DFT results

Q: What does r²SCAN give for w-boron nitride (space group P63mc) (+3% uniaxial strain along [0001], other dimensions held)?
A: The lowest q = 0 optical phonon frequency ν_opt (minus sign if imaginary) is 479.6 cm^-1 and the average high-frequency dielectric constant is 4.518.
Measurements on unstrained BN (zincblende, F-43m) find an electronic permittivity of 4.46 (300 K).

Task: estimate the MACE-MPA-0 (machine-learned potential) result for tetragonal Ga2AlP2As (space group I-4m2).
Answer: lowest q = 0 optical phonon frequency ν_opt (minus sign if imaginary) 82.95 cm^-1

Task: estimate the optB88-vdW result for hexagonal HfVN2 (space group P-6m2).
Answer: lowest q = 0 optical phonon frequency ν_opt (minus sign if imaginary) 147.3 cm^-1

Q: What does SevenNet-0 (machine-learned potential) give for orthorhombic Zr4Cu4HgGe (space group Cmmm)?
A: The lowest q = 0 optical phonon frequency ν_opt (minus sign if imaginary) is 30.86 cm^-1.

Q: What does PBEsol give for tetragonal AlCu (space group P4/mmm) (+1.5% biaxial strain in the (001) plane)?
A: The lowest q = 0 optical phonon frequency ν_opt (minus sign if imaginary) is 232.4 cm^-1.

Task: estimate the GFN1-xTB (tight binding) result for PtS2 (space group P-3m1) (+2% biaxial strain in the (0001) plane, other dimensions held).
Answer: lowest q = 0 optical phonon frequency ν_opt (minus sign if imaginary) -94.98 cm^-1

Task: estimate the bond-order (force field) result for rhombohedral ordered Cd0.5Zn0.5Te (space group R3m) (at 1 GPa).
Answer: lowest q = 0 optical phonon frequency ν_opt (minus sign if imaginary) 62.21 cm^-1

Q: What does r²SCAN give for tetragonal ordered Ge0.75Si0.25 (space group P-4m2) (+2% uniaxial strain along [001], other dimensions held)?
A: The lowest q = 0 optical phonon frequency ν_opt (minus sign if imaginary) is 97.12 cm^-1.

Task: estimate the PBEsol result for rhombohedral NaInSe2 (space group R-3m) (+2.4% uniaxial strain along [1-100]).
Answer: lowest q = 0 optical phonon frequency ν_opt (minus sign if imaginary) 89.87 cm^-1

Q: What does EAM (force field) give for B11 TiAg (-1.5% uniaxial strain along [100])?
A: The lowest q = 0 optical phonon frequency ν_opt (minus sign if imaginary) is 82.44 cm^-1.

Q: What does PET-OMat-S (machine-learned potential) give for tetragonal PtCo3CuAl3 (space group P4mm)?
A: The lowest q = 0 optical phonon frequency ν_opt (minus sign if imaginary) is 90.41 cm^-1.

Q: What does PBEsol give for cubic Ac2ZnPb (space group Fm-3m)?
A: The lowest q = 0 optical phonon frequency ν_opt (minus sign if imaginary) is 81.37 cm^-1.

Task: estimate the PET-OMAD-S (machine-learned potential) result for trigonal ordered In0.5Ga0.5Sb (space group P3m1) (-3% uniaxial strain along [1-100]).
Answer: lowest q = 0 optical phonon frequency ν_opt (minus sign if imaginary) 30.77 cm^-1

Q: What does PET-OMAD-S (machine-learned potential) give for tetragonal La2AgZnSb4 (space group P-4m2)?
A: The lowest q = 0 optical phonon frequency ν_opt (minus sign if imaginary) is 36.54 cm^-1.

Q: What does PBEsol give for Al5InP6 (space group P31m)?
A: The lowest q = 0 optical phonon frequency ν_opt (minus sign if imaginary) is 81.97 cm^-1, the average high-frequency dielectric constant is 8.755, the orientationally averaged refractive index in the long-wavelength limit is 2.959 and the Δn (ne − no) is 0.058.

Task: estimate the SevenNet-l3i5 (machine-learned potential) result for monoclinic Ti7NbN8 (space group C2/m).
Answer: lowest q = 0 optical phonon frequency ν_opt (minus sign if imaginary) 132.5 cm^-1